Calculated properties

[r2SCAN] TlOs(PO4)2 [P-3, no. 147]: magnetic moment per atom = 0.00 μB per atom
[r²SCAN+U] zircon-type samarium chromate(V) (remark: 4f moments left out): magnetic moment per atom = 0.17 μB per atom
[r²SCAN+rVV10] MgGeO2(OH)2 [P2_1/c, no. 14]: magnetic moment per atom = 0.00 μB per atom
[r²SCAN+rVV10] KBa4Bi3O [I4/mcm, no. 140]: magnetic moment per atom = 0.00 μB per atom
[PBE+U] iron vanadate [P-42_1m, no. 113]: magnetic moment per atom = 0.00 μB per atom
[r2SCAN] LaNi4B [P6/mmm, no. 191]: magnetic moment per atom = 0.00 μB per atom
[r2SCAN] EuNi5H3 [P6mm, no. 183]: magnetic moment per atom = 0.00 μB per atom
[r²SCANh] RbLi3TiS4 [P-43m, no. 215]: magnetic moment per atom = 0.00 μB per atom
[r2SCAN] ruthenium tetroxide [C2/c, no. 15]: magnetic moment per atom = 0.00 μB per atom
[r²SCAN+rVV10] Cs2NaCeI6 [Fm-3m] (remark: the magnetic order is undecided): magnetic moment per atom = 0.10 μB per atom
[r2SCAN] Rh8Pd4Te5 [I4/m, no. 87]: magnetic moment per atom = 0.00 μB per atom
[r2SCAN] GdNiP [P6_3/mmc, no. 194]: magnetic moment per atom = 2.43 μB per atom
[PBE] CoBe4C [Cmcm, no. 63]: magnetic moment per atom = 0.13 μB per atom
[r2SCAN] Mn3Ni8ZnAl4 [P4/mmm, no. 123]: magnetic moment per atom = 0.93 μB per atom
[r2SCAN] BaSrCe2O6 [R3, no. 146]: magnetic moment per atom = 0.00 μB per atom
[r2SCAN] ThCrAsO [P4/nmm, no. 129]: magnetic moment per atom = 0.00 μB per atom